{"formula": "V4MoMn5", "sg": "P4/mmm", "case": "(110) face, slab thickness = 8.1 Å", "xc": "DFT-PBEsol", "N(E) within ~0.2 eV of EF [states/eV per atom]": 0.998}
{"formula": "CaPt3Si", "sg": "I4mm", "xc": "N12", "N(E) within ~0.2 eV of EF [states/eV per atom]": 0.285}
{"formula": "HfAuAg", "case": "(110) film, thickness of about 8 Å, with substitution of the outermost Ag by Hg", "xc": "DFT (LDA)", "N(E) within ~0.2 eV of EF [states/eV per atom]": 0.681}
{"formula": "Ti2MoMn3", "sg": "P4/mmm", "case": "(110) face, slab thickness = 4.2 Å", "xc": "DFT-PBEsol", "N(E) within ~0.2 eV of EF [states/eV per atom]": 1.297, "spin polarisation in the vicinity of the Fermi level [%]": -30.10, "largest atomic spin magnetic moment [μB]": 2.006}